Calculated properties

Task: estimate the DFT (r2SCAN) result for Zr₈N₅ (P4̄m2, no. 115).
Answer: density 6.82 g/cm³, energy above competing phases 31 meV/atom, cohesive energy 6.86 eV/atom and states at Fermi level 0.44 per eV per atom

Task: estimate the DFT (r2SCAN) result for LiRu6P4 (P-6m2).
Answer: density 8.29 g/cm³, energy above competing phases 22 meV/atom, cohesive energy 5.39 eV/atom and states at Fermi level 0.44 per eV per atom

Task: estimate the rev-vdW-DF2 result for GaSiTe (R3̄m, no. 166).
Answer: density 4.63 g/cm³ and energy above competing phases 33 meV/atom

Q: What does DFT (r2SCAN) give for Ag₂SiO₃ (Cmc2₁, no. 36)?
A: The density is 6.01 g/cm³, the energy above competing phases is 43 meV/atom and the cohesive energy is 4.70 eV/atom.
Experiment gives Ag2SiO3 (orthorhombic, P212121) a density of 6070 kg/m³.